Calculated properties

When HfTiS4 [P-3m1] (+2% biaxial strain in the (0001) plane) is calculated with PET-OMat-S+D3(BJ) (machine-learned potential), the energy relative to the unstrained cell is 7.703 meV/atom and the mean in-plane stress, positive in tension is 3.052 GPa.

We ran Stillinger-Weber (force field) on CdZnS2 [Cm] (+3.6% shear strain between [100] and [010]) and found that its energy relative to the unstrained cell is 2.970 meV/atom and its shear stress is 1.199 GPa.

We ran Tersoff (force field) on Ge3Si11 [Imm2, orthorhombic] (uniaxial [100] strain of +1.5%) and found that its energy relative to the unstrained cell is 2.039 meV/atom and its uniaxial stress, positive in tension is 2.135 GPa.

We ran SevenNet-l3i5 (machine-learned potential) on InGaCuO4 [R3m] (-1% uniaxial strain along [0001]) and found that its energy relative to the unstrained cell is 0.248 meV/atom and its uniaxial stress, positive in tension is -0.688 GPa.

We ran PET-OMat-S (machine-learned potential) on Hf2NiCu [Amm2] (+1.6% biaxial strain in the (010) plane, other dimensions held) and found that its energy relative to the unstrained cell is 8.024 meV/atom and its mean in-plane stress, positive in tension is 4.674 GPa.

We ran PET-OMat-S (machine-learned potential) on L12 Fe3Ge (uniaxial [110] strain of -1.5%) and found that its energy relative to the unstrained cell is 1.677 meV/atom and its uniaxial stress, positive in tension is -3.104 GPa.

When Cd2BaP2 [P-3m1, trigonal] (-2.4% isotropic strain within the (0001) plane) is calculated with CHGNet 0.3.0 (machine-learned potential), the energy relative to the unstrained cell is 5.447 meV/atom and the mean in-plane stress, positive in tension is -1.532 GPa.

We ran CHGNet 0.3.0 (machine-learned potential) on BaPbLaPO6 [F-43m] (+2% biaxial strain in the (001) plane) and found that its energy relative to the unstrained cell is 7.564 meV/atom and its mean in-plane stress, positive in tension is 4.154 GPa.